DFT results

[r²SCAN+U] MnPbLiCl6 in P-31c, #163: calculated band gap with SOC = 0.00 eV
[HSE] Ag2TlRb2Br7 in I4/mmm, #139: calculated band gap with SOC = 0.00 eV